First-principles data

Calculations on Ca₂Pd₃Ag in P6₃/mmc with DFT-r2SCAN yield a density of states within about 0.4 eV of the Fermi level of 0.384 states/eV per atom.